DFT results

crystal & space group & system & theory & theoretical E$_g$ [eV] \\
\hline
InAl3NAs3 & Cm & +3% biaxial strain in the (001) plane & PBEsol & 0.44 \\